| crystal | space group | functional | volume [Å³/atom] |
|---|---|---|---|
| Fe3Co3Ni2 | No. 71 | HSE06 | 11.6 |